Computed values

According to r²SCAN+U+rVV10, monoclinic vanadium tetrafluoride (P21/c, No. 14) has an interlayer slip barrier per unit area of 10.27 meV/Å^2. At the r2SCAN meta-GGA level, tetragonal PdAu7 (114) (I4/mmm, No. 139) shows an E_surf of 0.96 J/m^2. At the the study of doping limits (r²SCAN+rVV10, against HSE06's band edges) level, InSe (Pnnm) shows an E_F − E_V at the p-type doping limit of -0.15 eV and a CBM energy minus n-type Fermi-level pinning energy of -0.53 eV. At the r²SCAN+U level, monoclinic MnTi2O6 (001) (C2/m, No. 12) (on: cation) shows a ΔE_ads(H2O) at a metal/metalloid cation site of -1.05 eV, a ΔE_ads(NH3) at a metal/metalloid cation site of -1.52 eV and a H2O adsorption energy minus NH3 adsorption energy on a metal/metalloid cation of 0.47 eV. At the r2SCAN meta-GGA level, Tc3P (C2/m) shows a formation energy from the elements of -0.35 eV atom⁻¹. At the HSE06+D3 level, triclinic phosphorus trioxide (P-1, No. 2) shows a calculated minimum direct band gap of 1.86 eV, a crystallographic density D_x of 2.64 g/cm³ and an energy relative to competing phases of 45 meV atom⁻¹. Experiment gives P2O3 (P21/m) a density of 2.135 g/cm³ (294 K, dilatometry). According to HSE06 hybrid DFT, GeS2 (I213) has a calculated minimum direct band gap of 3.81 eV. At the r²SCAN+rVV10 level, orthorhombic CdBrCl (100) (Pnma, No. 62) shows an ionisation potential from a semi-local functional of 7.76 eV and an electron affinity (semilocal DFT) of 4.61 eV.